DFT results

a 4-atom Bi cluster on Co(0001), lowest form found, unreacted with the surface
functional: r²SCAN+rVV10
remark: this method missed its lab check; a larger cell may hold a lower, longer shape
cluster binding energy per atom vs. separated adatoms on the surface (positive = bound): 0.13 eV
ΔE for detaching one adatom to infinite separation on the surface: 0.19 eV
energy released per atom on forming the adsorbed cluster from free gas-phase atoms (positive if exothermic): 3.71 eV
ΔE of fission into supported clusters of size 2 and 2: 0.17 eV

amorphous Si2N2O terminated with 1.7 NH2, 3.4 OH and 3.4 NH groups per nm², etch step (*NH)2(*O)Si(OH) + HCl(g) → (*NH)(*O)SiCl(OH) + *NH2 (HCl breaking the Si-N back bond), central Si with r(Si–O) = 1.62, 1.66 Å and r(Si–N) = 1.70, 1.73 Å before reaction, scissile bond 1.73 Å, A_cell = 1.18 nm²
functional: RPBE//r²SCAN+rVV10
remark: not checked against measurements; its edge-sharing tetrahedra may be unusually reactive; one patch of a glass that a learned potential made; one site of one small amorphous model; the surface is metastable, as it has a lower form
ΔE (separated reactants → product): 0.12 eV